Calculated properties

δ-SrSiO3
functional: r2SCAN meta-GGA
average on-site force constant of Sr: 120 N/m
average on-site force constant of Si: 741 N/m
average on-site force constant of O: 300 N/m